According to LAK on r²SCAN geometries, an In atom (bonded to 6 O; 3.96 Å from the defect) at an O vacancy holding one H (charge +1; as H on metal; the missing O was bonded to 3 In and 1 Zn; nearest metals Zn at 1.8 Å, In at 2.2 Å, In at 2.3 Å, In at 2.5 Å and In at 3.6 Å) in amorphous In-Ga-Zn-O (In:Ga:Zn = 5:1:3) (remark: such values missed their lab check, which had only other elements; a learned potential made the glass) has a C_Q (e²qQ/h) of ¹¹⁵In of 186 MHz.
At the HSE06 on r²SCAN geometries level, an In atom (bonded to 6 O at 2.11 to 2.44 Å) in amorphous In-Ga-O with In:Ga = 1:1 (quenched, defect-free, sample ID 4) (remark: such values missed their lab check, which had only other elements; a learned potential made the glass) shows a C_Q (e²qQ/h) of ¹¹⁵In of 222 MHz.
According to DFT (r2SCAN), an In atom (bonded to 5 O and 1 H; to 6 O without the defect; 1.91 Å from the defect) at an O vacancy holding one H (charge -1; as H on metal; the missing O was bonded to 2 In and 1 Zn; nearest metals In at 1.6 Å, In at 2.1 Å, In at 2.2 Å, Zn at 2.6 Å and Zn at 3.1 Å) in amorphous In-Ga-Zn oxide (In:Ga:Zn = 3:1:1) (remark: such values missed their lab check, which had only other elements; a learned potential made the glass; it may ionize in a larger cell; metals trap two of the electrons, and in HSE06 such forms are almost never as stable as charge +1) has a C_Q (e²qQ/h) of ¹¹⁵In of 285 MHz and an asymmetry parameter of the nuclear quadrupole interaction of 0.35.
At the HSE06 on r²SCAN geometries level, an In atom (bonded to 6 O; 3.49 Å from the defect) at interstitial H (charge -1; as H on metal; nearest metals In at 1.9 Å, In at 2.0 Å, Ga at 2.6 Å, Ga at 3.1 Å and In at 3.1 Å) in amorphous In-Ga-Zn-O (In:Ga:Zn = 2:2:1) (remark: such values missed their lab check, which had only other elements; a learned potential made the glass; usually not the lowest form at this charge) shows a C_Q (e²qQ/h) of ¹¹⁵In of 225 MHz.
At the HSE06 on r²SCAN geometries level, an In atom (bonded to 5 O; 2.87 Å from the defect) at an O vacancy holding two H (charge 0; as two H on metals; the missing O was bonded to 3 In and 1 Zn; nearest metals In at 2.1 Å, In at 2.2 Å, Zn at 2.3 Å, In at 3.1 Å and In at 3.2 Å) in amorphous In-Ga-Zn-O (In:Ga:Zn = 10:1:1) (remark: such values missed their lab check, which had only other elements; a learned potential made the glass) shows a C_Q (e²qQ/h) of ¹¹⁵In of 276 MHz.
At the HSE06 on r²SCAN geometries level, an In atom (bonded to 6 O; to 5 O without the defect; 3.86 Å from the defect) at interstitial H (charge -1; as H on metal; nearest metals Ga at 1.5 Å, In at 2.3 Å, In at 2.5 Å, In at 3.3 Å and Ga at 3.4 Å) in amorphous In-Ga-O with In:Ga = 3:1 (remark: such values missed their lab check, which had only other elements; a learned potential made the glass; usually not the lowest form at this charge; includes a lasting rearrangement of the glass) shows a C_Q (e²qQ/h) of ¹¹⁵In of 257 MHz.
At the HSE06 on r²SCAN geometries level, an In atom (bonded to 5 O; to 6 O without the defect; 3.89 Å from the defect) at interstitial H (charge -1; as H on metal; nearest metals Ga at 1.6 Å, In at 2.0 Å, Ga at 2.9 Å, Ga at 3.1 Å and Ga at 3.1 Å) in amorphous InGaZnO4 of low density (5.24 g/cm³) (remark: such values missed their lab check, which had only other elements; a learned potential made the glass; usually not the lowest form at this charge) shows a C_Q (e²qQ/h) of ¹¹⁵In of -266 MHz.
According to HSE06 on r²SCAN geometries, an In atom (bonded to 5 O; to 4 O without the defect; 3.95 Å from the defect) at an O vacancy (charge 0; the missing O was bonded to 2 Ga and 1 Zn; nearest metals Zn at 1.6 Å, Ga at 1.6 Å, Ga at 1.6 Å, Ga at 3.1 Å and Ga at 3.3 Å) in amorphous In-Ga-Zn oxide (In:Ga:Zn = 1:2:1) (remark: such values missed their lab check, which had only other elements; a learned potential made the glass) has a C_Q (e²qQ/h) of ¹¹⁵In of -395 MHz.